zirconium(III) nitride in Fm-3m, W substituting for Zr at the cation-centred (111) coherent twin boundary
functional: r2SCAN
remark: not checked against measurements; the reference site may not be converged
segregation energy at the site closest to the fault plane (negative = bound): 0.039 eV
E<sub>seg</sub> at the most stable site near the fault, negative for binding: -0.051 eV
change in fault energy per 1% of sites, estimated for a dilute random solid solution: -4.4 mJ/m²

reaction Si<sub>3</sub>H<sub>8</sub>* + Cl* → SiH<sub>3</sub>SiH<sub>2</sub>SiH<sub>2</sub>* + HCl* on Si-terminated tetragonal WSi<sub>2</sub>(112) precovered with 8.0 Cl per nm², periodic surface cell of 1.24 square nanometres
functional: harmonic transition-state theory on RPBE//rev-vdW-DF2
remark: the surface itself rearranges; the layer rearranges into a lower form than its reference; the layer has a lower arrangement that the search missed; the barrier may be too high, as the path starts above the reactants' lowest state; the layer rearranges into a higher form than its reference, and a lower one may exist; may include a further rebuilding of the surface
200 °C forward rate constant per site at unit coverages, log10(k/s⁻¹): -16.3
300 °C forward rate constant per site at unit coverages, log10(k/s⁻¹): -11.4
400 °C forward rate constant per site at unit coverages, log10(k/s⁻¹): -8.0
log10 of the backward rate constant in site⁻¹ s⁻¹ at 300 °C and unit coverages: -4.1

wurtzite aluminium nitride, nearest-neighbor Ti<sub>Al</sub>–H<sub>i</sub> pair, net magnetization 1 μB (q = +1), 0 μB (q = 0), metastable geometry for q = 0
functional: HISS
remark: one charge is never the lowest (negative U); a lower electronic state was found
total mass-weighted distortion ΔQ (+1/0): 1.15 amu^½ Å
maximum atomic displacement between charge states +1 and 0: 0.12 Å

reaction Ru(hfac)2(CO)2(g) + 3 O2(g) + 10/3 NH3(g) → Ru(s) + 12 CO(g) + 5/3 N2(g) + 12 HF(g), hfac: hexafluoroacetylacetonate
functional: ωB97M(2) with measured sublimation enthalpies
remark: the same calculation in ωB97M-V missed its lab check
298 K reaction enthalpy: -8.36 eV

ruthenium monosilicide in Pm-3m, vacancy-assisted Co migration, occupying the Si lattice site, associated with a missing Si atom
functional: RPBE on r2SCAN geometries
remark: not checked against measurements; a structure wasn't relaxed in its final electronic state; may not be converged with the cell's size
impurity–vacancy binding energy (positive if attractive): 0.08 eV

SiHMe3 adsorbed on bare wurtzite ZnO(10-10), coverage 0.75 per nm², intact
functional: rev-vdW-DF2//r2SCAN+rVV10
remark: not checked against measurements; at best metastable, as a reacted form is lower in r2SCAN+rVV10
adsorption energy, defined as E(adsorbate/surface) − E(surface) − E(free adsorbate): -0.78 eV

rutile GeO2 in P42/mnm, Mo on Ge's site, net spin 1 μB at charge +1 and 2 μB at charge 0
functional: DD-r2SCAN
total mass-weighted distortion ΔQ (+1/0): 0.87 amu^½ Å
maximum atomic displacement between charge states +1 and 0: 0.06 Å

InAlP<sub>2</sub> in space group P-4m2 doped to 3.4×10²⁰ cm⁻³ with C on the P sublattice (1.56% of sites), ordered alloy supercell, periodic charge-neutral doping, pristine r2SCAN lattice constants, SOC not included
functional: LAK on r2SCAN geometries
remark: the same calculation in HSE06 missed its lab check
optical hole mass with E<sub>F</sub> shifted rigidly in the undoped host bands to give the same hole count: 0.636 mₑ
unscreened plasma frequency ħω_p (rigid-band model of the undoped host, same hole density): 0.859 eV

4H-carborundum, nearest-neighbor Mg<sub>Si</sub>–Si<sub>C</sub> pair, Si at the h site, C at the k site, total moment 1 μB for q = +1 and 0 μB for q = 0, metastable geometry for q = 0
functional: HISS
remark: it has rearranged away from the named sites; one charge is never the lowest (negative U); such barriers missed their lab check, and real ones can be far lower
classical thermal barrier for electron capture from the 1D configuration-coordinate model, starting charge state +1: 1.79 eV
Marcus barrier height for electron trapping at the defect with charge +1: 1.13 eV

indium gallium zinc oxide in P2/m, nearest-neighbor N<sub>O</sub>–Zn<sub>Ga</sub> pair, ordered-cation cell, O site, neighbours 2 Ga + 2 Zn, d<sub>avg</sub> = 1.99 Å, M = 2 μB (q = +2), M = 1 μB (q = +1), metastable at q = +1
functional: HISS
remark: one charge is never the lowest (negative U); such values missed their lab check
E(q = +2, R<sub>eq</sub> of q = +1) − E(q = +2, R<sub>eq</sub> of q = +2): 1.49 eV
Huang–Rhys factor in charge state +2, starting from the geometry of charge state +1: 43
energy of the effective phonon mode at charge +2, 1D configuration coordinate for the +2/+1 transition: 31 meV
E(q = +1, R<sub>eq</sub> of q = +2) − E(q = +1, R<sub>eq</sub> of q = +1): 1.61 eV
Huang–Rhys factor in charge state +1, starting from the geometry of charge state +2: 46
energy of the effective phonon mode at charge +1, 1D configuration coordinate for the +2/+1 transition: 32 meV

the aqueous cleavage of the Si-O bond of Si(C(CH3)3)(OH)2-OSiH3 (a cluster model of a low-k film or a silane's monolayer) by water (helped by H3PO4), 3 further explicit waters, etchant at 1 mol/L, associative path
functional: r2SCAN-D4/SMD//B3LYP-D4
remark: this method missed its lab check
Gibbs energy change ΔG for forming the prereaction complex from the separated reactants at 25 °C: 3.6 kJ mol⁻¹
free energy of the adduct intermediate relative to the isolated reactants at 25 °C: 115.6 kJ mol⁻¹
G(product complex) − G(separated reactants) at 25 °C: 26.2 kJ mol⁻¹

Ru(EtCp)2 adsorbed on fluorinated anatase TiO2(101), with 5.2 terminal F and 5.2 bridging F per nm², molecular adsorption, coverage 0.86 nm⁻²
functional: r2SCAN+rVV10
remark: the gap nearly closes, so it's sensitive to the cell and method
nearest nonbonded approach of adsorbate Ru to surface F: 3.50 Å
largest Δr(Ru–C) upon adsorption: 0.050 Å
maximum adsorption-induced C–C bond length change: 0.011 Å

amorphous In-Zn-O with In:Zn = 1:2, In atom (neighbours O at 2.09, 2.13, 2.20, 2.25, 2.27 and 2.32 Å; nearest metal Zn at 2.95 Å), defect-free, melt-quenched sample 5
functional: r2SCAN
remark: not checked against measurements; a learned potential made the glass
initial-state In 1s core-level binding energy shift relative to the In average in the defect-free film: -0.19 eV

cubic gallium monoarsenide, nearest-neighbor Ga<sub>As</sub>–Mg<sub>Ga</sub> pair, charge -1, atom: Ga with 3 Ga at 2.38 Å and 1 Mg at 2.93 Å, part of the defect
functional: PBEsol ΔSCF on r2SCAN geometries
remark: such values missed their lab check, which had only other elements; one k-point can split like atoms by about 0.3 eV; less sure, as charge may have moved towards the hole
Ga 2p core-level shift relative to the perfect crystal: -0.97 eV

Pd2Si in P-62m, Cr on Si's site, the lowest of the inequivalent sites
functional: optB86b-vdW on r2SCAN geometries
remark: not checked against measurements
Cr impurity formation energy, referenced to bulk Cr and bulk Si: 2.54 eV

h-boron nitride, nearest-neighbor Be<sub>B</sub>–N<sub>B</sub> pair, at the measured lattice, charge 0, spin 1/2, about Cs symmetry, nucleus: N with 3 N at 1.34 to 1.40 Å, part of the defect and with the most spin
functional: DD-PBE0 on HSE06 geometries
isotropic hyperfine parameter A<sub>iso</sub> of ¹⁴N: 37.2 MHz
axial part b of the ¹⁴N hyperfine interaction (A∥ = a<sub>iso</sub> + 2b): 31.7 MHz
¹⁴N nuclear quadrupole coupling constant: -5.75 MHz
∫(ρ↑ − ρ↓) dV over the atom's Voronoi cell: 0.456 electrons

an SnS-type monolayer of SiS, uniform polarization reversal at fixed lattice
functional: r2SCAN+rVV10
remark: not checked against measurements; the gap closes away from the polar form, so it's sensitive to the k-mesh
ferroelectric switching barrier: 945.27 meV per 4-atom cell

F⁻ attack on a Si(OSiH<sub>3</sub>)F<sub>2</sub>-OSiH<sub>3</sub> cluster representing SiO<sub>2</sub> with Si–O bond rupture in aqueous medium, 1 additional explicit water molecule(s), etchant 1 mol/L, associative pathway
functional: ωB97M-V/SMD//B3LYP-D4
remark: this method missed its lab check; with so few waters the separated reactants lie too high, so the etchant seems too reactive
electronic energy of the entrance-channel complex relative to the separated-reactant asymptote: -27.7 kJ mol⁻¹
electronic energy of transition state 1 (silicon–fluorine bond formation) referenced to the infinitely separated reactants: -14.4 kJ mol⁻¹
electronic energy change from the separated reactants to the first intermediate (adduct): -107.4 kJ mol⁻¹
TS2 electronic energy referenced to the free reactants (Si-O bond-forming step): -80.9 kJ mol⁻¹
electronic energy of the adduct intermediate IM2 with respect to the separated reactants: -87.5 kJ mol⁻¹
electronic energy of transition state 3, where the silicon–oxygen bond breaks and hydrogen is transferred, relative to infinitely separated reactants: -23.0 kJ mol⁻¹

copper in Fm-3m, random substitution of copper by germanium, concentration of 5.8 per 100 host sites
functional: PBEsol
volumetric mass density: 9.23 g/cm3
ΔV/V<sub>0</sub> vs. the defect-free crystal with equal site count (uncertainty ≥ 0.5 percentage points): 2.3 %

zirconium(IV) silicate in I4<sub>1</sub>/amd, nearest-neighbor Y<sub>Zr</sub>–H<sub>i</sub> pair, charge -1, spin 1/2, about C1 symmetry, nucleus: Zr with 8 O at 2.16 to 2.35 Å and 1 H at 2.55 Å, with the most spin
functional: DD-PBE0 on HSE06 geometries
remark: hardly checked against measurements for such a metal; this charge is never the stable one; the orbital term is left out, and may be large; the isotropic part lacks core polarization
b(⁹¹Zr) (axial hf coupling, A∥ = a + 2b): 26.8 MHz

wurtzite gallium mononitride in P6<sub>3</sub>mc, nearest-neighbor Cd<sub>Ga</sub>–Mg<sub>Ga</sub> pair, charge -1, spin 1/2, about Cs symmetry, nucleus: Ga with 4 N at 1.93 to 1.96 Å, 5.12 Å from the atom with the most spin, mean of 2 alike
functional: DD-PBE0 on HSE06 geometries
⁶⁹Ga quadrupole coupling constant: 4.57 MHz
∫(ρ↑ − ρ↓) dV over the atom's Voronoi cell: 0.002 electrons

m-phase Hf<sub>0.5</sub>Zr<sub>0.5</sub>O<sub>2</sub> (P21/c) containing aluminum at 6.25% and tantalum at 6.25% of all cations, epitaxially strained to the (001) plane of the polar phase at 0% biaxial strain, in its own lowest-energy orientation, single Hf<sub>14</sub>Zr<sub>14</sub>Al<sub>2</sub>Ta<sub>2</sub>O<sub>64</sub> SQS
functional: PBEsol
remark: not checked against measurements
average clamped static dielectric constant: 20.2
static permittivity normal to the film at fixed strain, with its long axis along the film's normal and its twofold axis in the film's plane: 16.8
tr(ε<sub>∞</sub>)/3: 5.15
lowest principal clamped static permittivity ε^S: 16.6
intermediate principal static dielectric constant at constant strain: 21.9
maximum principal static dielectric constant, strain-clamped: 22.1

amorphous SrTiO3, reaction Ti-O + HF → Ti-F + H-O of one molecule with one Ti-O bond, at one 1.8 Å bond picked for a low transition state, with the attacked Ti bonded to 5 O, and the leaving O to 1 Ti and 3 Sr at angles of 100°, 100° and 106° to the bond
functional: r2SCAN+rVV10
remark: this method missed its lab check on reaction energies; a learned potential made the glass; other bonds change too; the search is unsure in glasses with a metal; the molecule falls apart with no barrier; the attacked bond doesn't fully break
ΔG<sub>r</sub> (T = 25 °C, p<sub>i</sub> = 1 bar for every gas): -1.21 eV
ΔG<sub>r</sub> (T = 400 °C, p<sub>i</sub> = 1 bar for every gas): -0.64 eV
ΔG<sub>r</sub> (T = 900 °C, p<sub>i</sub> = 1 bar for every gas): 0.08 eV

bulk SnO<sub>2</sub> (P42/mnm) in which Se substitutes for 4.17 mol% of the Sn (dopant density 1.1×10²¹ cm⁻³), periodic charge-neutral doping, pristine r2SCAN lattice constants, SOC not included
functional: TASK on r2SCAN geometries
remark: not checked against measurements; the conduction band edge is ill-defined
doping-induced shift of the lowest level of the split conduction band edge: -2.102 eV
spectral weight (split conduction band edge, lowest level): 21 %
shift of the second-lowest split CBM level upon doping: 0.411 eV
spectral weight (split conduction band edge, 2nd-lowest level): 76 %

reaction HCHO* → CH<sub>2</sub>* + O* on Rh(111) precovered with 1.3 hfac per nm², 1.57 nm² cell, hfac: hexafluoroacetylacetonate
functional: rev-vdW-DF2
remark: not checked against measurements
reaction energy E<sub>rxn</sub>, non-interacting separate adsorbates: -0.22 eV

third intermediate in the aqueous cleavage of the Si-O bond of SiF3-OTi(OH)3 (a cluster model of a silicate of Ti) by OH⁻, 3 further explicit waters, etchant at 1 mol/L, associative path; at this point: adduct
functional: B3LYP-D4/C-PCM
d(Si–O) for the bond to the leaving group: 1.805 Å

substrate-free HfO<sub>2</sub> film with a thickness of 8 cation layers, cut parallel to the (011) plane of the polar Pca21 crystal, polar axis [001], NH occupying surface O sites at a coverage of 3 per 37 Å² on each face
functional: one-shot HSE06 on r2SCAN+rVV10 orbitals and geometries
remark: not checked against measurements; it may have no barrier to the lower form; sensitive to the arrangement of H; only metastable; the k-mesh can miss a band edge
ionisation energy at the polarisation's negative face: 5.17 eV
EA of the negatively polarized surface: 1.69 eV

amorphous In-Ga-Zn oxide (In:Ga:Zn = 1:4:1), O atom (bonded to 2 Ga and 1 Zn; 2.80 Å from the defect) at an O vacancy (charge +2; the missing O was bonded to 2 Ga and 1 Zn; nearest metals Zn at 2.0 Å, Ga at 2.4 Å, Ga at 3.0 Å, Zn at 3.5 Å and In at 3.6 Å)
functional: r2SCAN
remark: such values missed their lab check; a learned potential made the glass
C_Q (e²qQ/h) of ¹⁷O: 4.93 MHz
quadrupolar asymmetry parameter η<sub>Q</sub>: 0.24

amorphous In-Ga-Zn oxide (In:Ga:Zn = 3:1:1), O atom (bonded to 2 In and 1 Ga; 3.24 Å from the defect) at an O vacancy (charge 0; the missing O was bonded to 4 In; nearest metals In at 1.8 Å, In at 2.1 Å, In at 2.4 Å, In at 2.6 Å and In at 3.8 Å)
functional: LAK on r2SCAN geometries
remark: such values missed their lab check; a learned potential made the glass
C_Q (e²qQ/h) of ¹⁷O: 4.18 MHz

amorphous Ga-Zn-O with Ga:Zn = 5:1, O atom (bonded to 2 Ga and 1 Zn at 1.80 to 2.15 Å), defect-free, melt-quenched sample 7
functional: r2SCAN
remark: such values missed their lab check; a learned potential made the glass
C_Q (e²qQ/h) of ¹⁷O: -4.76 MHz
quadrupolar asymmetry parameter η<sub>Q</sub>: 0.66

the gas-phase abstraction WOF4 + GeH3 → WOF3 + GeH3F
functional: transition-state theory with Eckart tunneling on ωB97M-V//ωB97X-D3(BJ)
remark: not checked against measurements; strong spin-orbit coupling is left out
decadic logarithm of the reaction rate constant in cm³ per molecule per second at 100 °C in the high-pressure limit: -16.8
decadic logarithm of the reaction rate constant in cm³ per molecule per second at 200 °C in the high-pressure limit: -15.9
decadic logarithm of the reaction rate constant in cm³ per molecule per second at 300 °C in the high-pressure limit: -15.4
decadic logarithm of the reaction rate constant in cm³ per molecule per second at 400 °C in the high-pressure limit: -14.9

amorphous 5:1:6 indium-gallium-zinc oxide, O atom (neighbours Ga at 1.86 Å (which has 4 O), Zn at 2.03 Å (3 O), In at 2.15 Å (6 O), Zn at 2.45 Å (5 O); 3.5 Å from the defect) at an O vacancy with one H 3.7 Å away (charge -1; as H on metal; the missing O was bonded to 2 In and 2 Zn; the metals nearest to the vacant site are Zn at 1.8 Å, In at 2.0 Å, Zn at 2.3 Å, In at 2.7 Å and In at 3.4 Å)
functional: HSE06 ΔSCF on r2SCAN geometries
remark: not checked against measurements; a learned potential made the glass; it may ionize in a larger cell; metals trap two of the electrons, and in HSE06 such forms are almost never as stable as charge +1; without the cell's charged background, about 0.2 eV higher per unit of positive charge
XPS chemical shift ΔE<sub>b</sub> of the O 1s level relative to its mean in the defect-free film: -0.51 eV